DFT results

Within r2SCAN meta-GGA, CuRuSrSi2 [I-4m2] is found to have a density of 5.783 g/cm³, a mean distance to the nearest neighbour of 2.555 Å, a lattice constant a of 4.091 Å, a lattice constant c of 10.58 Å and a mean distance from the Cu site to its 4 nearest neighbours of 2.389 Å.
Within r2SCAN meta-GGA, PdSrO3 [Cmcm] is found to have a density of 6.557 g/cm³, a mean distance to the nearest neighbour of 2.115 Å, a lattice constant a of 3.166 Å, a lattice constant b of 10.21 Å, a lattice constant c of 7.583 Å and a mean distance from Sr to its 8 nearest neighbours of 2.543 Å.